Task: estimate the DD-RSH-CAM result for C on Zn's site in Zn2SnO4 (P4122) (on the 4a site with 6 O neighbours at a mean 2.13 Å) (remark: a lower state may be missing; a further charge may be stable).
Answer: highest stable charge 2 e and lowest stable charge 0.00 e

Task: estimate the PBEsol ΔSCF on r2SCAN+rVV10 geometries result for an I atom (bonded to Si; one of 2 alike) of intact adsorbed SiI4 on bare RuAl (110) substrate (at a coverage of 1.00/nm²) (remark: its lab check passed, but had no case like this; at best metastable, as a reacted form is lower; a charge-transfer final state, so the main line may lie higher).
Answer: core-level I 3d5/2 binding energy (from the Fermi level, calibrated to one measured line) 619.05 eV

Task: estimate the r2SCAN meta-GGA result for interstitial H next to interstitial N in wurtzite AlN (P63mc) (charge 0, C1 symmetry).
Answer: bond length H-N (at the defect) 1.023 Å, distance H···N (to the nearest acceptor that the defect's H faces) 2.136 Å and net spin moment 0 μB

Q: What does r2SCAN+rVV10 give for wurtzite-type AlN with Sc substituting 41.7% of the cations in c-axis-oriented columns (variable-cell relaxation to zero stress, Al₂₈Sc₂₀N₄₈ supercell)?
A: The volume per cation site is 23.51 Å³, the c/a ratio is 1.499 and the mean internal parameter u is 0.4025.

Q: What does ωB97M-V//ωB97X-D3(BJ) give for gaseous N2 (name: nitrogen)?
A: The change in the cation's energy on relaxing from the neutral's geometry is -0.01 eV.

Task: estimate the PBEsol at r2SCAN's lattice result for interstitial Si in zinc-blende SiGe (F-43m) (an ordered alloy, charge 0, C1 symmetry, local vibrational mode: the highest of 4).
Answer: harmonic wavenumber (64-site cell, one k-point) 476 cm-1

Q: What does transition-state theory on r2SCAN+rVV10 give for MoF6 adsorbed on a full inhibitor layer of bis(dimethylamino)dimethylsilane (bound by SiMe2(NMe2)2 → SiC4H12N* + C2H6N*; 1.1 per nm²), less one molecule per cell, on clean (100) surface of TiN (at a gas pressure of 10 Pa, in a 1.78 nm² simulation cell) (remark: not checked against measurements; with estimated vibrations)?
A: The log10 of the equilibrium fractional coverage by the intact molecule, ignoring reactions (400 °C) is 0.0.

Task: estimate the harmonic transition-state theory on r2SCAN+rVV10//rev-vdW-DF2 result for NH₃* + Cl* → NH₂* + HCl* on the Mo/N-terminated β-Mo₂N(001) surface (remark: the same calculation in rev-vdW-DF2 missed its lab check on barriers).
Answer: log10 of the backward rate constant in s⁻¹ (300 °C, per site at unit coverages) 12.2

Task: estimate the transition-state theory on HSE06-D3(BJ)//r2SCAN+rVV10 result for bis(ethylbenzene)molybdenum adsorbed on a full inhibitor layer of bis(dimethylamino)dimethylsilane (bound by SiMe2(NMe2)2 + H* → SiC4H12N* + C2H7N; 1.8 per nm²) on amorphous Al2O3 with 7.2 OH per nm² (1.11 nm² cell) (remark: not checked against measurements; crowded by its periodic images; one patch of a glass that a learned potential made; the slab has a lower form; with estimated vibrations).
Answer: Arrhenius activation energy of molecular desorption (250 °C) 0.76 eV, log10 of the rate constant of molecular desorption in s⁻¹ (150 °C) 9.3, log10 of the rate constant of molecular desorption in s⁻¹ (250 °C) 11.1 and log10 of the rate constant of molecular desorption in s⁻¹ (350 °C) 12.2

Task: estimate the r2SCAN+rVV10 result for Cl/Mo(110) with 7.2 Cl atoms nm⁻² adsorbed on the originally clean surface (0.84 nm² surface cell) (remark: from a provisional projection).
Answer: mean Cl-Mo ICOHP (added Cl bonded to 3 Mo) -2.00 eV and mean Cl-Mo bond order ICOBI (added Cl bonded to 3 Mo) 0.29

Q: What does RPBE on r2SCAN geometries give for Cu migration by the vacancy mechanism in Nb4N3 (I4/mmm) (on Nb's site, paired with a vacancy of Nb) (remark: not checked against measurements; activation energies built on it missed their lab check)?
A: The migration barrier (within the (001) plane) is 3.31 eV, the upper bound on the migration barrier (in all three dimensions) is 3.64 eV and the top of the highest hop in which the guest moves (above the lowest guest-vacancy pair) is 0.85 eV.

Q: What does PW6B95-D3(BJ)//ωB97X-D3(BJ) give for Si(OCH₃)₄ + SiH₄ → CH₃OSi(OCH₃)(SiH₃)OCH₃ + CH₃OH (silylation, gas phase) (remark: not checked against measurements)?
A: The activation enthalpy at 298 K (from separated reactants, singlet path) is 247.5 kJ/mol.